Q: What does DFT-PBE give for tetragonal Mo6TaTi (P4/mmm, tetragonal) (at 1.5 GPa)?
A: The mean atomic volume is 15.9 A^3/atom.

Q: What does DFT-PBEsol give for LiOsO3 (R-3c) (-1.5% biaxial strain in the (0001) plane)?
A: The mean atomic volume is 9.6 A^3/atom.

Task: estimate the rigid-ion Morse (force field) result for orthorhombic MgO4SiZn (Imma, orthorhombic) (-1.2% uniaxial strain along [010]).
Answer: mean atomic volume 9.5 A^3/atom

Q: What does DFT-r2SCAN give for monoclinic Au2CuInSn4 (P2/m, monoclinic) (+2.25% uniaxial strain along [100])?
A: The mean atomic volume is 23.7 A^3/atom.